Calculated properties

We ran DFT-LDA on In2HfSiO7 (space group Cm) (+1.6% uniaxial strain along [001]) and found that its calculated band gap is 2.7 eV.
We ran HSE on SnO2 (space group I4/m) (on the lattice of PbO2) and found that its calculated band gap is 2.2 eV. In experiments on unstrained SnO2 (phase not stated), the band gap is 3.6 eV (macroscopic bulk).